DFT-PBE run on (11-20)-oriented Cu4Al3 surface (space group R-3m, rhombohedral), 4.0 Å thick film finished: average DOS within approximately ±0.2 eV of the Fermi level = 0.357 states/eV per atom